Co7Ga6Ge2 [R-3m] | r2SCAN | maximum local magnetic moment 0.83 μB | saturation magnetisation μ_0M_s 0.25 T | magnitude of the spin polarisation P at the Fermi energy 51 % | energy gain of the FM state over the most stable alternative spin configuration 27 meV per magnetic atom